Calculated properties

| Crystal | System | Theory | Remark | ¹⁷O QCC (C_Q) [MHz] | Electric field gradient asymmetry parameter |
|---|---|---|---|---|---|
| a-InGaZnO4 (low density, 5.24 g/cc) | O atom (neighbours Ga at 1.89 Å (which has 4 O), Ga at 1.96 Å (4 O), Ga at 2.01 Å (4 O); 1.77 Å from the defect) at an O vacancy (charge +2; the missing O was bonded to 2 Ga and 1 Zn; nearest metals Ga at 1.8 Å, Ga at 2.0 Å, Zn at 2.3 Å, Zn at 3.0 Å and Zn at 3.7 Å) | LAK on r2SCAN geometries | such values missed their lab check; a learned potential made the glass; includes a lasting rearrangement of the glass | 6.04 | 0.70 |